Computed values

ScAgSiSn (Pmmm) / WC (remark: doubtful: it includes the strain energy of another functional's geometry) / heat of formation -0.3 eV per atom